Simulation summary

crystal; space group; case; theory; result
CaAg4P2; Cmmm; -; HSE06; formation energy per atom -0.32 eV/atom
tetragonal MgInAl; P4/nmm, No. 129; (100) surface plane, 9.3 Å thick layer; HSE12s; WF 3.95 eV